Calculated properties

Al2 Pt8 Rh1 (C2/m, No. 12); PET-OMat-S (machine-learned potential); volume: 15 Å³ per atom
Cl2 H8 Mn1 N4 (C2/m, No. 12); GW (G0W0@r2SCAN); theoretical widest gap near the Fermi level: 5.658 eV; theoretical gap between filled and empty levels: 5.658 eV